Calculated properties

| formula | symmetry | functional | result |
|---|---|---|---|
| C8H8Br2O6 | P21/c | HSE06 | computed direct gap E_g^dir 3.65 eV; computed band gap with SOC 3.64 eV |
| AuCoY₂ | P4/mmm, tetragonal | r²SCAN | resistivity–mean free path product along the worst axis 37.7 ×10⁻¹⁶ Ω m² |